Computed values

Calculations on potassium interstitial migration in β-Si3N4 (charge state +1) with RPA+ on HSE06's orbitals (remark: this method missed its lab check) yield an energy barrier to migration along [0 0 1] of 0.09 eV.